crystal & symmetry & theory & wavelength (dip in reflectance) [nm] & reflectance (dip in reflectance) [%] \\
\hline
ZrNiZnAl & F-43m & DFT (r2SCAN) & 530 & 40 \\
MgCu5Ge2 & No. 123 & DFT (r2SCAN) & 720 & 53 \\
Rh6CuZn5 & No. 71 & DFT (r2SCAN) & 600 & 47 \\
Ti4CuSnC2 & No. 187 & DFT (r2SCAN) & 480 & 43 \\
NiRhSi & Pnma & DFT (r2SCAN) & 460 & 42 \\
CaCuZn4 & No. 51 & DFT (r2SCAN) & 560 & 63 \\
Ni2RhSn4 & No. 166 & DFT (r2SCAN) & 670 & 51 \\
Cr2Al & No. 139 & DFT (r2SCAN) & 620 & 50 \\
Mg3Pt2Ga3 & No. 63 & DFT (r2SCAN) & 420 & 47 \\
Zr4C3N & No. 221 & DFT (r2SCAN) & 550 & 34 \\
HfV2 & No. 139 & DFT (r2SCAN) & 670 & 48 \\
ScMgRu4Ga2 & No. 123 & DFT (r2SCAN) & 570 & 35 \\
YIr2B2 & No. 70 & DFT (r2SCAN) & 690 & 33 \\
CoSnAs & No. 14 & DFT (r2SCAN) & 510 & 52 \\
AuZn3 & No. 194 & DFT (r2SCAN) & 720 & 57 \\
Ba6Pb2NF & No. 225 & r2SCAN+rVV10 & 460 & 37 \\